MACE-MPA-0 (machine-learned potential) run on FeW (No. 221) finished: volume = 13 Å³/atom